amorphous Si3N4, reaction Si-N + HF → Si-F + H-N of one molecule with one Si-N bond, at one 1.66 Å bond picked for a low transition state, with the attacked Si bonded to 4 N, and the leaving N to 3 Si at angles of 113° and 121° to the bond, before the molecule comes | r2SCAN+rVV10 (remark: a learned potential made the glass) | Bader charge on Si at the site of attack 3.05 e | leaving N Bader charge -2.33 e
freestanding (010)-oriented ZrO2 thin film 6 cation layers thick, cut from the ferroelectric orthorhombic Pca2_1 phase, P ∥ c, 2 H2O(ads) per face, 27 Å² cell | r2SCAN+rVV10 (remark: not checked against measurements) | average Bader charge on the cations of cation plane 1, counting inwards from the surface (mean of the two sides) 2.69 e | average Bader charge on the cations of cation plane 2, counting inwards from the surface (mean of the two sides) 2.68 e | average Bader charge on the cations of cation plane 3, counting inwards from the surface (mean of the two sides) 2.68 e